DFT results

Formula	Symmetry	Method	Fermi-level density of states [per eV per atom]
SrZn2	P63/mmc	r²SCAN	0.49
ZrCo2Ge2	I4/mmm	r²SCAN	0.48
Pd2InSn2	Pmmn	r²SCAN	0.31
Ta2Nb4C3As3	C2/c	r²SCAN	0.31
ZnBiP14	Pnma	r²SCAN	0.23
Zr6IrZn3	P21/m	r²SCAN	0.73
WMo2Mn5B2	P4/mbm	r²SCAN	0.64
La3P2Se	Immm	r²SCAN+rVV10	0.30
Co2MnGa	P4/mmm	r²SCAN	0.66
BaAl	P63/mmc	r²SCAN+rVV10	0.32
PdPtCu2	P4/mmm	r²SCAN	0.67
CoNi3Ir2	Fddd	r²SCAN	0.94